Q: What does r²SCAN+rVV10 give for adsorbed H2O2 on clean AlN(10-10) (adsorbed without dissociation, 1.08/nm²) (remark: at best metastable, as a reacted form is lower in r2SCAN+rVV10)?
A: The net Bader charge of the adsorbate is -0.16 e and the vacuum level shift ΔE_vac due to adsorption is -0.14 eV.